With r2SCAN meta-GGA, we obtain for Mg2Hg2ZnS5 (R3m) a hole mass (harmonic mean over directions) of 0.394 m_e.

With vdW-DF-cx, we obtain for Ba2CdB2O6 (R-3m) a hole mass (harmonic mean over directions) of 1.354 m_e, an elastic constant C11 of 181.9 GPa, an elastic constant C12 of 135.9 GPa, an elastic constant C13 of 57.90 GPa and an elastic constant C33 of 98.14 GPa.

Calculations on K4Li2AlGaP4 (I222) ((001) biaxial strain, ε = -1.5%) with r2SCAN meta-GGA (remark: doubtful) yield a hole mass (harmonic mean over directions) of 2.175 m_e.

With TPSS, we obtain for In3ScO6 (R-3) (+5.4% shear strain between [11-20] and [0001]) a hole mass (harmonic mean over directions) of 2.220 m_e.

Calculations on ordered AlAs0.5Sb0.5 (Aem2) with BEEF-vdW (remark: doubtful) yield a hole mass (harmonic mean over directions) of 0.377 m_e.

With mBEEF, we obtain for Ge7S6Se (R-3) (remark: doubtful) a hole mass (harmonic mean over directions) of 0.067 m_e.

Calculations on body-centered cubic argon with rVV10 (remark: doubtful) yield a hole mass (harmonic mean over directions) of 2.345 m_e.

Calculations on Rb2K2ZnP2 (R-3m) with GGA-PBEsol (remark: doubtful) yield a hole mass (harmonic mean over directions) of 2.126 m_e.

Calculations on NaClF (I4/mmm) with GGA-PBEsol yield a hole mass (harmonic mean over directions) of 1.730 m_e.

Calculations on K2NiF4-type calcium orthogermanate (+1.5% (001) biaxial strain, out-of-plane dimension fixed) with r2SCAN meta-GGA yield a hole mass (harmonic mean over directions) of 1.303 m_e, an energy relative to the unstrained cell of 4.726 meV/atom and a mean in-plane stress, positive in tension of 4.668 GPa.

With r2SCAN meta-GGA, we obtain for GaAl5P5As (P3m1) ((0001) biaxial strain, ε = -1.2%) a hole mass (harmonic mean over directions) of 0.394 m_e, an energy relative to the unstrained cell of 3.851 meV/atom and a mean in-plane stress, positive in tension of -2.485 GPa.

With r2SCAN meta-GGA, we obtain for MgGeO3 (P21/m) (-1.5% uniaxial strain along [010]) a hole mass (harmonic mean over directions) of 3.142 m_e.

Calculations on Li2HgGeS2Se2 (Fmm2) (-1% biaxial strain in the (001) plane) with DFT-LDA (remark: doubtful) yield a hole mass (harmonic mean over directions) of 0.998 m_e.

Calculations on ordered Mg0.6Hg0.4Te (I-4m2) with r2SCAN meta-GGA yield a hole mass (harmonic mean over directions) of 0.321 m_e, a shear modulus (Hill average) of 13.79 GPa, a Young's modulus (Hill average) of 36.97 GPa, an elastic constant C11 of 61.79 GPa and an elastic constant C12 of 22.11 GPa.

With MVS, we obtain for SiHBr3 (P63) a hole mass (harmonic mean over directions) of 2.712 m_e.

With HSE06 hybrid DFT, we obtain for Ba2AgSbO6 (I4/m) (uniaxially strained by -2.4% along [001]) (remark: doubtful: two programs disagree under PBEsol) a hole mass (harmonic mean over directions) of 1.084 m_e.